Simulation summary

With PET-OMat-S (machine-learned potential), we obtain for Co3FeMnPd3 (P4mm) a single-crystal elastic constant C44 of 95.27 GPa.